Calculated properties

| Crystal | Space group | Theory | Result |
|---|---|---|---|
| CdHg₃S₄ | P4̄3m | r2SCANh | calculated smallest direct gap 0.720 eV |
| LuSc₃O₆ | R3̄ | DFT-HSE06 | calculated smallest direct gap 5.926 eV; median energy of the optical transitions 10.22 eV |
| LuScTa₂N₄O₂ | Fmm2 | DFT-HSE06 | calculated smallest direct gap 2.212 eV; hole mass (harmonic mean over directions) 0.427 m_e; median energy of the optical transitions 5.852 eV |
| W₂RuCo₂Si₄ | P3m1 | DFT-HSE06 | calculated smallest direct gap 1.196 eV |